{"formula": "orthorhombic C4 O11 Ta2", "sg": "Cmmm, No. 65", "xc": "r2SCAN, of the electrons alone", "n_max − n_min": 0.193, "refr. index": 1.794}
{"formula": "rhombohedral Li1 Sb1 Se2", "sg": "R3̄m, No. 166", "xc": "r2SCAN meta-GGA", "remark": "without LO-TO splitting", "highest-frequency Γ mode without LO–TO splitting [cm^-1]": 242}
{"formula": "tetragonal Ba1 Cd1 H1 In1", "sg": "P4/nmm, No. 129", "xc": "rev-vdW-DF2", "calculated density [g/cc]": 6.04, "electronic density of states at the Fermi level N(E_F) [per eV per atom]": 0.438}
{"formula": "Ti3Nb2BP3", "sg": "P63/mcm", "xc": "a learned potential, Reuss's bound at 300 K, on a structure that the potential relaxed and DFT didn't", "MLIP-predicted bulk modulus (Reuss average) at 300 K [GPa]": 184.4}
{"formula": "cubic Fe1 Rh2 Zn1", "sg": "Fm3̄m, No. 225", "xc": "r2SCAN meta-GGA", "magnetic moment per atom [μ_B/atom]": 1.10}
{"formula": "monoclinic B2 Cs1 O6 Ta1", "sg": "Cm, No. 8", "xc": "r2SCAN meta-GGA", "maximum phonon frequency ω_max at the Gamma point (no NAC) [cm^-1]": 1379, "position of the strongest Raman peak between 120 and 400 cm⁻¹ [cm^-1]": 140, "differential Raman cross-section per unit volume of the most intense peak between 120 and 400 cm⁻¹ [10⁻⁹ per cm and steradian]": 252.3, "total Raman scattering efficiency in the 120–400 cm⁻¹ range (excluding LO modes) [10⁻⁹ per cm and steradian]": 318.3, "Raman area ratio A_peak/A_total (strongest peak within 120–400 cm⁻¹ over full spectrum) [%]": 28}
{"formula": "Na2Nb4O11", "sg": "P1", "xc": "r2SCAN meta-GGA", "E_compound − E_competing phases [meV per atom]": 30}
{"formula": "monoclinic Sc1 Te6 Tm3", "sg": "C2/m, No. 12", "xc": "r2SCAN meta-GGA", "E_compound − E_competing phases [meV per atom]": 14}
{"formula": "hexagonal As1 Se1 Ti2", "sg": "P6̄m2, No. 187", "xc": "DFT (PBEsol)", "E_form [eV/atom]": -1.07}
{"formula": "Sc3Hg3CN", "sg": "P3m1", "xc": "r2SCAN+rVV10", "volume [Å³/atom]": 17.2}
{"formula": "Sr5Mg6Hg4P10", "sg": "C2/m", "xc": "r2SCAN, averaged at 300 K", "average hole effective mass [m_0]": 0.46}
{"formula": "rhombohedral Ag1 Na3 Sn1", "sg": "R3m, No. 160", "xc": "r2SCAN+rVV10", "E_form [eV/atom]": -0.14}
{"formula": "tetragonal As2 S1 Sc3", "sg": "I4/mmm, No. 139", "xc": "r2SCAN meta-GGA", "volume [Å³/atom]": 19.6}
{"formula": "trigonal Al1 Li1 P2 Sr1", "sg": "P3m1, No. 156", "xc": "r2SCAN+rVV10", "magnetic moment per atom [μ_B/atom]": 0.00}
{"formula": "orthorhombic Al1 Th1", "sg": "Cmcm, No. 63", "xc": "r2SCAN+rVV10", "remark": "the magnetic order is undecided", "magnetic moment per atom [μ_B/atom]": 0.23}
{"formula": "cubic Ba3 Ir4 Si4", "sg": "I4̄3m, No. 217", "xc": "DFT (PBEsol)", "electrical resistivity of a square nanowire 8 nm wide at 300 K [μΩ-cm]": 110.4}